When aluminum arsenate (I4_1/amd) is calculated with GGA-PBEsol, the average ε∞ is 3.852, the polarization-averaged long-wavelength refractive index is 1.963 and the double refraction (ne − no) is 0.219. As measured, AlAsO4 (trigonal, P3121) has a refractive index of 1.596 (at 589.6 nm).

When W2Nb (Cmcm) (+2.4% isotropic strain within the (100) plane) is calculated with LDA, the average DOS within approximately ±0.2 eV of the Fermi level is 0.442 states/eV per atom, the E_strained − E_unstrained is 29.37 meV atom⁻¹ and the mean in-plane stress σ∥ (positive = tensile) is 11.99 GPa.

We ran HSE on Ca2FeN2 (C2/m) (remark: not the ground state; doubtful) and found that its atomic volume is 16 Å^3/atom.

We ran GGA-PBEsol on ZrNbSi (Ima2) and found that its frequency of the lowest Γ-point optical mode (negative values denote imaginary frequencies) is 142.9 cm-1, its electron-phonon coupling parameter is 0.363 and its mean free path of electrons at 300 K is 5.518 nm.

We ran r²SCAN on MgHgZn2Se4 (P-4m2) (-1.5% isotropic strain within the (001) plane) and found that its frequency of the lowest Γ-point optical mode (negative values denote imaginary frequencies) is 24.48 cm-1.

When MoAgPt (I4mm) is calculated with PET-OMAD-S (machine-learned potential) (remark: without LO-TO splitting), the maximum zone-center phonon frequency (no LO-TO splitting) is 226 cm-1.

We ran SOGGA11 on Mo2SSe3 (P-3m1) (remark: doubtful: it includes the strain energy of another functional's geometry) and found that its formation enthalpy is -0.4 eV per atom.

We ran MACE-MPA-0 (machine-learned potential) on BaAu3Ga2 (P6/mmm) and found that its atomic volume is 22 Å^3/atom.

We ran r²SCAN on Ca2InSbO6 (C2/m) (remark: without LO-TO splitting) and found that its maximum zone-center phonon frequency (no LO-TO splitting) is 747 cm-1.

We ran GLLB-SC on MgZnSi2P4 (I-4) and found that its hole conductivity effective mass (directional harmonic mean) is 0.368 m_e.

We ran HSE06+BSE on RbClF2 (R-3m) (at the lattice parameters of KClF2) and found that its lowest direct exciton binding energy is 4.600 eV and its E_opt (first bright exciton) is 3.223 eV.

When TiNbAl (P63/mmc) is calculated with MS2, the atomic volume is 17 Å^3/atom.